compound & theory & E − E$_{start}$ [eV] \\
\hline
Si: silicon with 2 N and 1 H added, in charge state +1, structure fbf200 & PBEsol & -1.62 \\